Calculated properties

Sc2RuCo [P4/mmm] | HSE06 | DOS within ~0.2 eV of EF: 0.380 states/eV per atom | mean Fermi velocity ⟨vF⟩: 6.541 10⁵ m/s | arithmetic mean of the Voigt and Reuss shear moduli: 78.50 GPa | aggregate Young's modulus Y (VRH): 198.7 GPa | elastic stiffness coefficient c11: 274.8 GPa | elastic stiffness coefficient c12: 71.48 GPa
La1 P1 Rh1 [P6_3/mmc] | PBEsol | ρλ along the c-axis: 21.94 10⁻¹⁶ Ω m² | isotropic Poisson ratio (VRH): 0.364 | polycrystalline longitudinal sound velocity: 4.823 km s⁻¹ | transverse wave speed cT in a polycrystalline solid: 2.227 km s⁻¹ | ΘD (elastic): 275.3 K
Nb1 Sn2 V5 [P-4m2] | PET-OMat-S (machine-learned potential) | minimum optical phonon frequency ω_min at the Γ point (imaginary modes negative): 82.00 cm-1
InVO4 [Pnc2] | PBEsol | energy difference ΔE with respect to the Cmcm phase: 54.96 meV per atom
Pd1 Pt1 Zn10 [C2/m] | HSE06 | formation energy: -0.29 eV per atom
2H-VTe2 [P6_3/mmc] | r2SCAN+D3(BJ) | DOS within ~0.2 eV of EF: 0.155 states/eV per atom | spin polarization around the Fermi energy: 63.92 % | max. atomic spin moment ms: 1.263 μ_B
Ag1 Al6 In2 Zn1 [Amm2] | BEEF-vdW | bulk modulus K: 56 GPa
Ba3 Lu2 S6 [I4/mmm] | PBEsol | electron effective mass: 0.89 m_0